| Formula | Symmetry | System | Functional | Remark | net magnetic moment μ [Bohr magnetons per atom] | experiment |
|---|---|---|---|---|---|---|
| rock-salt uranium monoantimonide | - | - | TASK | - | 1.44 | - |
| Ta2CrFeRu2 | C2/m | +4.5% uniaxial strain along [100] | DFT-PBEsol | - | 0.17 | - |
| Sn1 U1 | R-3m | - | DFT (LDA) | - | 0.86 | - |
| Mg3 Mn1 O4 | Cmmm | - | DFT (LDA) | - | 0.00 | - |
| NpB2 | P6/mmm | - | DFT-HSE06 | - | 0.00 | saturation moment per atom 0.1 μB (AlB2 type, approximate, magnetization) |
| Ba1 Fe2 Lu1 O5 | P4/mmm | - | DFT-r2SCAN | - | 0.98 | - |
| Ba3 Fe1 O9 Sn2 | P-3m1 | at 2.5 GPa | MS1 | - | 0.27 | - |
| Co1 Fe6 | R-3m | at 3 GPa | rVV10 | - | 2.23 | - |
| MnRhAgSn | F-43m | - | LAK | - | 1.07 | - |
| Fe6AlSi | P-6m2 | - | WC | - | 1.53 | Fe3Al0.5Si0.5 (alloy, Fm-3m): saturation moment per atom 1.18 μB (spontaneous magnetisation at 300 K, vibrating sample magnetometer) |
| Cl2 H4 Mn1 O2 | C2/m | +3% uniaxial strain along [001] | DFT-PBEsol | not the ground state | 0.56 | - |
| Cu3 Ni3 Ru1 | I4mm | - | DFT-PBEsol | - | 0.22 | - |
| Ca1 Co1 La2 O12 Sr1 Te2 | R3 | - | DFT-r2SCAN | - | 0.16 | - |
| gamma′-trinickel aluminide | Pm-3m | +2% biaxial strain in the (001) plane, other dimensions held | DFT-r2SCAN | - | 0.22 | unstrained Ni3Al (L12, Pm-3m): saturation moment per atom 0.0575 μB |
| Fe1 Ni3 | I4/mmm | - | DFT (LDA) | not the ground state; doubtful | 0.00 | Fe0.25Ni0.75 (Pm-3m): saturation moment per atom 1.22 μB (single crystal, 300 K, atomically ordered, volume magnetization) |
| Al1 O3 Ru1 | R-3 | - | r²SCAN-L | - | 0.20 | - |
| CaNiO3 | Pm-3m | - | DFT-HSE06 | doubtful | 0.13 | - |
| CoPd | Pmma | +3% biaxial strain in the (001) plane | PBEsol+SOC | - | 1.12 | unstrained CoPd (phase not stated): saturation moment per atom 1.16 μB |
| Fe4 Ni2 Pd1 Pt1 | Cmmm | at 10 GPa | DFT-HSE06 | - | 1.87 | - |
| CoSnO3 (cobalt metastannate) | R-3 | -3% uniaxial strain along [0001], other dimensions held | DFT-HSE06 | - | 0.60 | - |
| As1 K1 Mn1 | P4/nmm | at 4.5 GPa | PBEsol+SOC | - | 0.47 | - |
| orthorhombic CuGeO3 | Pmma | +4.5% shear strain between [001] and [100] | OFR2 | doubtful: the run may have ended in a false, metastable or unconverged electronic or spin state | 0.00 | - |
| CuCoC4N4Se4 | I-4 | - | DFT-r2SCAN | - | 0.29 | - |
| Mo1 Te4 V1 | P-3m1 | - | PBEsol+SOC | - | 0.15 | - |